Computed values

formula & case & theory & remark & result \\
\hline
non-crystalline Ta$_2$O$_5$ & one H2 molecule, at the transition state in the bottleneck of one simulation cell, within a ring of 6 Ta and 6 O, centered 1.74 Å from the nearest atom of the unperturbed glass, shortest contact H···O 2.11 Å & r²SCAN+rVV10 & a learned potential made the glass; bonds of the glass change & Bader charge of the molecule 0.00 e; bond length in the molecule 0.736 Å; largest displacement of an atom of the glass 0.63 Å; strain energy of the glass 0.78 eV \\
organosilica glass (SiCOH) with Si:CH3 = 3:1 (model composition Si$_{30}$C$_{10}$O$_{55}$H$_{30}$) & one HF molecule, most favorable site in one cell, center to nearest glass atom 2.62 Å before insertion, shortest contact after insertion 1.67 Å for H–O, no thermal motion & r²SCAN+rVV10 & the glass is a bond-switching model & Bader charge of the molecule -0.04 e; bond length in the molecule 0.954 Å; largest displacement of an atom of the glass 0.12 Å; strain energy of the glass 0.06 eV \\
SiOₓ glass (x = 1.5, simulated as Si$_{44}$O$_{66}$) & one H2O molecule, at the transition state in the bottleneck of one simulation cell, within a ring of 8 Si and 6 O, centered 2.11 Å from the nearest atom of the unperturbed glass, shortest contact H···O 1.64 Å & r²SCAN+rVV10 & the glass is a bond-switching model & Bader charge of the molecule -0.02 e; longest bond length in the molecule 0.973 Å; largest displacement of an atom of the glass 0.48 Å; strain energy of the glass 0.55 eV \\
hydrogen-free a-SiOC containing 9 at.% carbon (Si$_{42}$C$_{10}$O$_{64}$ cell) & one Cl2 molecule, transition state at the bottleneck of one cell, in a ring of 10 Si, 1 C and 9 O atoms, centered 2.39 Å from the nearest atom of the unperturbed glass, shortest contact Cl–O 2.62 Å & r²SCAN+rVV10 & the glass is a bond-switching model; for the intact gas, which may also react with the glass & Bader charge of the molecule 0.03 e; bond length in the molecule 1.982 Å; largest displacement of an atom of the glass 0.38 Å; strain energy of the glass 0.51 eV \\
porous OSG (SiCOH) with CH3/Si = 2/3 (Si$_{27}$C$_{18}$O$_{45}$H$_{54}$ cell) & one CO2 molecule, TS geometry at one supercell's bottleneck, centred 2.25 Å from the nearest atom of the empty host, with a closest O–H contact of 2.63 Å & r²SCAN+rVV10 & the glass is a bond-switching model; the gas only turns or shifts at the saddle; the top is approximate, as no saddle converged & Bader charge of the molecule -0.02 e; longest bond length in the molecule 1.169 Å; largest displacement of an atom of the glass 0.81 Å; strain energy of the glass 0.04 eV \\
amorphous SiOCN with 11% H (modelled as Si40O40N18C10H14) & one H2 molecule, at one cell's bottleneck, in a ring of 8 Si, 2 C, 1 N and 5 O atoms, centred 2.1 Å from the nearest atom of the undisturbed glass, closest contact H to O 2.16 Å, at the transition state & r²SCAN+rVV10 & the glass is a bond-switching model & Bader charge of the molecule -0.01 e; bond length in the molecule 0.743 Å; largest displacement of an atom of the glass 0.90 Å; strain energy of the glass 0.17 eV \\
non-crystalline TiO$_2$ & one H2 molecule, at the transition state in the bottleneck of one simulation cell, within a ring of 5 Ti and 5 O, centered 1.67 Å from the nearest atom of the unperturbed glass, shortest contact H···O 2.03 Å & r²SCAN+rVV10 & a learned potential made the glass; for the intact gas, which may also react with the glass & Bader charge of the molecule -0.01 e; bond length in the molecule 0.738 Å; largest displacement of an atom of the glass 0.52 Å; strain energy of the glass 0.40 eV \\
carbon-doped oxide (SiCOH) with one CH3 per Si (amorphous Si$_{22}$C$_{22}$O$_{33}$H$_{66}$ model) & one CO molecule, most favorable site in one cell, center to nearest glass atom 1 Å before insertion, shortest contact after insertion 2.65 Å for O–H, no thermal motion & r²SCAN+rVV10 & the glass is a bond-switching model & Bader charge of the molecule -0.01 e; bond length in the molecule 1.137 Å; largest displacement of an atom of the glass 3.31 Å; strain energy of the glass 0.05 eV \\
hydrogenated amorphous silicon carbonitride (SiCN:H) with 21% H (modelled as Si46N32C26H28) & one CO2 molecule, at one cell's lowest site, centred 2.15 Å from the nearest atom of the undisturbed glass, closest contact O to H 2.18 Å, at rest & r²SCAN+rVV10 & the glass is a bond-switching model; for the intact gas, which may also react with the glass & Bader charge of the molecule -0.06 e; longest bond length in the molecule 1.171 Å; largest displacement of an atom of the glass 0.12 Å; strain energy of the glass 0.04 eV \\
Si$_{40}$C$_{44}$H$_{60}$ model of a-SiC:H at 42 at% H & one H2O molecule, at rest in the lowest-energy site of one cell, centered 2.45 Å from the nearest atom of the pristine glass, shortest H–H contact 1.74 Å & r²SCAN+rVV10 & the glass is a bond-switching model & Bader charge of the molecule -0.03 e; longest bond length in the molecule 0.973 Å; largest displacement of an atom of the glass 0.17 Å; strain energy of the glass 0.07 eV \\
amorphous SiO2 & one CO2 molecule, at one cell's bottleneck, in a ring of 7 Si and 7 O atoms, centred 2.06 Å from the nearest atom of the undisturbed glass, closest contact C to O 2.55 Å, at the transition state & r²SCAN+rVV10 & a learned potential made the glass & Bader charge of the molecule -0.03 e; longest bond length in the molecule 1.169 Å; largest displacement of an atom of the glass 0.52 Å; strain energy of the glass 0.38 eV \\
non-crystalline HfSiO$_4$ & one H2O molecule, at the transition state in the bottleneck of one simulation cell, within a ring of 7 Si and 7 O, centered 2.25 Å from the nearest atom of the unperturbed glass, shortest contact H···O 2.01 Å & r²SCAN+rVV10 & a learned potential made the glass; for the intact gas, which may also react with the glass; one of the path's saddles is unconfirmed, so the barrier may be too low; a lower path may be missing & Bader charge of the molecule 0.01 e; longest bond length in the molecule 0.973 Å; largest displacement of an atom of the glass 0.50 Å; strain energy of the glass 0.53 eV \\
organosilicate glass (SiCOH) with CH2 as a quarter of its bridges (modelled as Si32C16O48H32) & one N2 molecule, at one cell's lowest site, centred 2.8 Å from the nearest atom of the undisturbed glass, closest contact N to H 2.88 Å, at rest & r²SCAN+rVV10 & the glass is a bond-switching model & Bader charge of the molecule -0.01 e; bond length in the molecule 1.112 Å; largest displacement of an atom of the glass 0.10 Å; strain energy of the glass 0.01 eV \\
P-doped amorphous SiO2 (PSG) with eight Si atoms for every P atom (simulation cell Si$_{32}$P$_4$O$_{74}$) & one CO molecule, most favorable site in one cell, center to nearest glass atom 3.23 Å before insertion, shortest contact after insertion 3.14 Å for C–O, no thermal motion & r²SCAN+rVV10 & the glass is a bond-switching model & Bader charge of the molecule 0.00 e; bond length in the molecule 1.138 Å; largest displacement of an atom of the glass 0.06 Å; strain energy of the glass 0.00 eV \\
non-crystalline Si$_4$O$_5$N$_2$ & one HF molecule, TS geometry at one supercell's bottleneck, centred 1.86 Å from the nearest atom of the empty host, with a closest H–O contact of 1.43 Å & r²SCAN+rVV10 & a learned potential made the glass; for the intact gas, which may also react with the glass; the gas reacts beyond the saddle & Bader charge of the molecule -0.07 e; bond length in the molecule 0.973 Å; largest displacement of an atom of the glass 0.60 Å; strain energy of the glass 0.47 eV \\
amorphous HfO2 & one N2 molecule, at one cell's lowest site, centred 2.47 Å from the nearest atom of the undisturbed glass, closest contact N to O 2.50 Å, at rest & r²SCAN+rVV10 & a learned potential made the glass; for the intact gas, which may also react with the glass & Bader charge of the molecule -0.08 e; bond length in the molecule 1.113 Å; largest displacement of an atom of the glass 0.16 Å; strain energy of the glass 0.22 eV \\
F-doped silicon oxide (SiOF) with 7 at.% F (amorphous Si$_{36}$F$_8$O$_{68}$ model) & one H2 molecule, at the transition state in the bottleneck of one simulation cell, within a ring of 12 Si and 12 O, centered 2.5 Å from the nearest atom of the unperturbed glass, shortest contact H···O 2.39 Å & r²SCAN+rVV10 & the glass is a bond-switching model & Bader charge of the molecule 0.01 e; bond length in the molecule 0.743 Å; largest displacement of an atom of the glass 0.18 Å; strain energy of the glass 0.03 eV \\
SiO$_2$ (amorphous, Si:OH = 6:1, model formula Si$_{36}$O$_{75}$H$_6$) & one NH3 molecule, most favorable site in one cell, center to nearest glass atom 2.26 Å before insertion, shortest contact after insertion 1.55 Å for N–H, no thermal motion & r²SCAN+rVV10 & the glass is a bond-switching model & Bader charge of the molecule 0.10 e; longest bond length in the molecule 1.022 Å; largest displacement of an atom of the glass 1.08 Å; strain energy of the glass 0.25 eV \\
non-crystalline SiCN hydrogenated to 39 at.% H (cell formula Si$_{36}$N$_{22}$C$_{28}$H$_{54}$) & one Cl2 molecule, most favorable site in one cell, center to nearest glass atom 2.85 Å before insertion, shortest contact after insertion 2.44 Å for Cl–H, no thermal motion & r²SCAN+rVV10 & the glass is a bond-switching model; for the intact gas, which may also react with the glass & Bader charge of the molecule -0.06 e; bond length in the molecule 1.999 Å; largest displacement of an atom of the glass 0.62 Å; strain energy of the glass 0.05 eV \\
amorphous Si$_{44}$N$_{62}$H$_{26}$ (a model of SiN:H at 20 at.% H concentration) & one H2 molecule, at one cell's bottleneck, in a ring of 6 Si and 6 N atoms, centred 1.23 Å from the nearest atom of the undisturbed glass, closest contact H to H 1.65 Å, at the transition state & r²SCAN+rVV10 & the glass is a bond-switching model & Bader charge of the molecule -0.03 e; bond length in the molecule 0.735 Å; largest displacement of an atom of the glass 0.62 Å; strain energy of the glass 0.49 eV \\
sp²-hybridized amorphous BN & one HCl molecule, most favorable site in one cell, center to nearest glass atom 2.8 Å before insertion, shortest contact after insertion 2.34 Å for H–N, no thermal motion & r²SCAN+rVV10 & the glass is a bond-switching model; for the intact gas, which may also react with the glass & Bader charge of the molecule -0.02 e; bond length in the molecule 1.298 Å; largest displacement of an atom of the glass 0.24 Å; strain energy of the glass 0.11 eV \\
amorphous Zr2Al2O7 & one H2O molecule, at one cell's lowest site, centred 1.09 Å from the nearest atom of the undisturbed glass, closest contact H to O 1.35 Å, at rest & r²SCAN+rVV10 & a learned potential made the glass; bonds of the glass change; for the intact gas, which may also react with the glass & Bader charge of the molecule -0.01 e; longest bond length in the molecule 1.044 Å; largest displacement of an atom of the glass 1.76 Å; strain energy of the glass 1.83 eV; strain energy that stays once the gas is removed 1.04 eV \\
non-crystalline Al$_2$O$_3$ & one H2O molecule, TS geometry at one supercell's bottleneck, centred 1.7 Å from the nearest atom of the empty host, with a closest H–O contact of 1.87 Å & r²SCAN+rVV10 & a learned potential made the glass; for the intact gas, which may also react with the glass; the gas reacts beyond the saddle; a lower path may be missing & Bader charge of the molecule -0.10 e; longest bond length in the molecule 0.996 Å; largest displacement of an atom of the glass 0.66 Å; strain energy of the glass 1.24 eV \\
non-crystalline Si$_2$N$_2$O & one N2 molecule, most favorable site in one cell, center to nearest glass atom 2.62 Å before insertion, shortest contact after insertion 2.55 Å for N–O, no thermal motion & r²SCAN+rVV10 & a learned potential made the glass; for the intact gas, which may also react with the glass & Bader charge of the molecule -0.03 e; bond length in the molecule 1.113 Å; largest displacement of an atom of the glass 0.12 Å; strain energy of the glass 0.07 eV \\